DFT results

KTaO3 (110) covered by cubic NbN (100) by r2SCAN+rVV10 (remark: this method failed a lab check: work of separation) -> ideal work of separation (W_sep) 1.31 J m⁻²